Calculated properties

Crystal  Space group  System  Method  Remark  Result
hydroxylated (001) surface of anatase TiO2 with 4.7 terminal OH groups per nm²  -  N atom (in C2H8NOTi; bonded to H, 2 C and Ti; donating an H bond to O) of the adsorbed product of the step (O)2Ti(NMe2)2* + H2O → (O)2Ti(NMe2)(OH)* + HNMe2 (earlier: Ti(NMe2)4 binds at O-H and loses NMe2 as HNMe2, then the grafted group loses NMe2 as HNMe2 to another O-H), θ = 0.78 nm⁻²  r²SCAN ΔSCF on r²SCAN+rVV10 geometries  not checked against measurements; the real surface's full reconstruction is left out; one NMe2 had taken a further hydrogen beforehand, which the equation doesn't show; the product may have lower forms  core-level N 1s binding-energy shift (relative to N bonded to 2 C and Ti in gaseous Ti(NMe2)4) 3.20 eV; initial-state part of the N 1s shift (relative to N bonded to 2 C and Ti in gaseous Ti(NMe2)4) 3.59 eV; final-state (screening) part of the N 1s shift (relative to N bonded to 2 C and Ti in gaseous Ti(NMe2)4) -0.39 eV
Si0.5Ge0.5(100)-(2×1), with one Cl on each dimer atom  -  O atom (in O3Ru; bonded to Ru, and to Si of the surface) of reacted RuO4 (split into O2Ru (on Ge and Si), O (on Ge and Si) and O (on Si)), coverage 0.82 per nm²  HSE06 ΔSCF on r²SCAN+rVV10 geometries  not checked against measurements; one random arrangement of the alloy; other products may be lower  core-level O 1s binding-energy shift (relative to O bonded to Ru in gaseous RuO4) -3.24 eV
clean tantalum (110) surface  -  ordered monolayer of the phosphonic acid C11H25O3P (R-PO(OH)2 → RPO3H* + ½ H2, R = undecyl), Γ = 5.21 molecules nm⁻², 2/cell  optB88-vdW on rev-vdW-DF2 geometries  not checked against measurements  reaction energy per molecule (from the uncoated surface and the gas, negative if favourable) -4.33 eV
4H-silicon carbide  -  Ti–O complex (TiSi–OC), 4H polytype, charge -1, spin 1/2, on the hexagonal site of C and the quasi-cubic site of Si, about Cs symmetry, nucleus: C with 3 Si at 1.84 to 1.86 Å and 1 Ti at 2.30 Å, 2.3 Å from the atom with the most spin  hybrid DFT (HSE06)  -  principal ¹³C hyperfine value (smallest in size) -11.0 MHz; principal ¹³C hyperfine value (middle in size) -11.1 MHz; principal ¹³C hyperfine value (largest in size) -12.8 MHz; core-polarization part of the isotropic ¹³C hyperfine coupling 0.79 MHz
hydroxylated monoclinic HfO2(-111) surface (2.3 terminal OH/nm², 2.3 bridging OH/nm²)  -  O atom (in C11H19O2; bonded to C, and to Hf of the surface; accepting an H bond from O; one of 2 alike) of reacted 2,2,6,6-tetramethyl-3,5-heptanedione (enol) (split into C11H19O2 (on Hf) and H (on O)), θ = 0.57 nm⁻²  r²SCAN ΔSCF on r²SCAN+rVV10 geometries  not checked against measurements; other products may be lower  core-level O 1s binding-energy shift (relative to O bonded to C in gaseous Hthd) -0.31 eV; initial-state part of the O 1s shift (relative to O bonded to C in gaseous Hthd) 0.83 eV; final-state (screening) part of the O 1s shift (relative to O bonded to C in gaseous Hthd) -1.14 eV
interstitially incorporated H close to where an amorphous SiO2 film meets a single layer of MoS2  -  on the a-SiO2 side, 7.7 Å from interface 2, bonds: 1 O at charge +1, 1 Si at charge -1  r²SCAN+rVV10  one site in one model; shallow levels aren't counted  stable charge with the Fermi level at the VBM of monolayer MoS2 1 e; stable charge with the Fermi level at the CBM of monolayer MoS2 -1 e
hydroxylated β-Ga2O3(010), with 5.8 terminal OH and 5.8 bridging OH per nm²  -  F atom (bonded to Mo; F-Mo 1.83 Å; one of 2 alike) of intact adsorbed MoF6, coverage 0.73 per nm²  r²SCAN+rVV10  at best metastable, as a reacted form is lower; a bond of the surface opens  height above the adsorbate-free surface's top heavy atom 0.9 Å
tetragonal Al3Hf  I4/mmm  freestanding 3.05 nm thick membrane with (112) surface orientation, made, D0_22, 13 atomic layers thick, T = 300 K, transport along [11-1]  PBEsol on rescaled r²SCAN geometries  not checked against measurements  ballistic conductance per width (Fermi level shifted by -0.2 eV) 15.1 G₀/nm; ballistic conductance per width (Fermi level shifted by -0.1 eV) 14.1 G₀/nm; ballistic conductance per width (Fermi level shifted by +0.1 eV) 12.7 G₀/nm; ballistic conductance per width (Fermi level shifted by +0.2 eV) 11.8 G₀/nm